Simulation summary

crystal & space group & case & functional & remark & result \\
\hline
monoclinic HfO2 & P21/c & Y on Hf's site next to interstitial H, net spin 1 μB at charge -1 and 0 μB at charge -2, in a metastable form at charge -1 & DFT-r2SCAN & one charge is never the lowest (negative U); the pair isn't bound at some charges; the host also self-traps holes; from an extrapolated curve; such barriers missed their lab check, and real ones can be far lower & classical capture barrier from the configuration-coordinate curves (hole capture at charge -2) 0.11 eV \\
β-gallium(III) oxide & C2/m, monoclinic & substitutional rhodium impurity at the gallium site (Rh_Ga), on Ga bonded to 6 O at 2.00 Å on average, magnetization 1 μB per cell at charge +1 and 0 μB per cell at charge 0 & HISS & the host also self-traps holes; such barriers missed their lab check, and real ones can be far lower & classical capture barrier from the configuration-coordinate curves (hole capture at charge 0) 0.35 eV; Marcus capture barrier (hole capture at charge 0) 0.31 eV \\
c-boron nitride & - & substitutional chromium impurity at the boron site (Cr_B), spin-polarized, total moment 2 μB at charge state +1 and 3 μB at charge state 0 & HISS & the carrier changes its orbital on the way; such barriers missed their lab check, and real ones can be far lower & classical capture barrier from the configuration-coordinate curves (hole capture at charge 0) 2.16 eV; Marcus capture barrier (hole capture at charge 0) 1.74 eV \\
bixbyite indium(III) oxide & Ia-3, cubic & substitutional technetium impurity at the indium site (Tc_In), In site in a shell of 6 O, mean radius 2.18 Å, charge states +2 and +1 with net moments of 2 μB and 3 μB respectively, the +2 state being metastable & DD-r2SCAN & such barriers missed their lab check, and real ones can be far lower & classical capture barrier from the configuration-coordinate curves (electron capture at charge +2) 0.51 eV; Marcus capture barrier (electron capture at charge +2) 0.57 eV \\
MgO & Fm-3m & Os on Mg's site, net spin 3 μB at charge +3 and 2 μB at charge +2 & DD-r2SCAN & the carrier changes its orbital on the way; such barriers missed their lab check, and real ones can be far lower & classical capture barrier from the configuration-coordinate curves (hole capture at charge +2) 0.31 eV; Marcus capture barrier (hole capture at charge +2) 0.29 eV \\
monoclinic zirconium dioxide & - & substitutional nitrogen impurity at the oxygen site (N_O), O site in a shell of 3 Zr, mean radius 2.09 Å, charge states +2 and +1 with net moments of 1 μB and 0 μB respectively, the +1 state being metastable & DD-r2SCAN & it has rearranged away from the named sites; one charge is never the lowest (negative U); such barriers missed their lab check, and real ones can be far lower & classical capture barrier from the configuration-coordinate curves (electron capture at charge +2) 2.27 eV; Marcus capture barrier (electron capture at charge +2) 0.57 eV \\
diamond cubic silicon & Fd-3m, cubic & vanadium interstitial paired with gold on a lattice site, spin-polarized, total moment 1 μB at charge state +1 and 2 μB at charge state 0 & DFT-HSE06 & may be a broken-symmetry spin state; from an extrapolated curve; such barriers missed their lab check, and real ones can be far lower & classical capture barrier from the configuration-coordinate curves (hole capture at charge 0) 0.12 eV \\
cubic gallium(III) phosphide & - & gallium self-interstitial (Ga_i), spin-polarized, total moment 1 μB at charge state 0 and 0 μB at charge state -1 & DFT-HSE06 & one charge is never the lowest (negative U); from an extrapolated curve; such barriers missed their lab check, and real ones can be far lower & classical capture barrier from the configuration-coordinate curves (electron capture at charge 0) 0.07 eV \\
ordered Hf0.5Zr0.5O2 & Pc, monoclinic & substitutional silver impurity at the hafnium site (Ag_Hf), spin-polarized, total moment 0 μB at charge state -1 and 1 μB at charge state -2 & HISS & such barriers missed their lab check, and real ones can be far lower & classical capture barrier from the configuration-coordinate curves (electron capture at charge -1) 1.67 eV; Marcus capture barrier (electron capture at charge -1) 2.01 eV \\
sapphire (aluminum oxide) & - & substitutional carbon impurity at the aluminum site (C_Al), spin-polarized, total moment 1 μB at charge state -2 and 2 μB at charge state -3 & DD-r2SCAN & one charge is never the lowest (negative U); the spin is unsure; such barriers missed their lab check, and real ones can be far lower & classical capture barrier from the configuration-coordinate curves (electron capture at charge -2) 0.47 eV; Marcus capture barrier (electron capture at charge -2) 0.27 eV \\
beta-silicon nitride & P63/m, hexagonal & substitutional germanium impurity at the silicon site paired with a substitutional carbon impurity at the silicon site (Ge_Si–C_Si), total magnetization (μB): 1 for q = +1, 0 for q = 0, metastable minimum for q = 0 & DFT-HSE06 & one vibration describes it poorly; from an extrapolated curve; such barriers missed their lab check, and real ones can be far lower & classical capture barrier from the configuration-coordinate curves (hole capture at charge 0) 0.30 eV; Marcus capture barrier (hole capture at charge 0) 0.13 eV \\
alpha-quartz SiO2 & P3221 & C on O's site next to interstitial Li, net spin 1 μB at charge 0 and 0 μB at charge -1 & DD-r2SCAN & such barriers missed their lab check, and real ones can be far lower & classical capture barrier from the configuration-coordinate curves (electron capture at charge 0) 1.85 eV; Marcus capture barrier (electron capture at charge 0) 1.86 eV \\